Task: estimate the ωB97X-D3(BJ) result for gaseous Ru(acac)2(cod) (name: bis(acetylacetonato)(1,5-cyclooctadiene)ruthenium).
Answer: shortest Ru-O distance (center to ligand) 2.063 Å, longest Ru-O distance (center to ligand) 2.077 Å, Ru-C distance (center to ligand) 2.167 Å, smallest O-Ru-O angle 79 degrees, largest O-Ru-O angle 165 degrees and smallest O-Ru-cod angle 98 degrees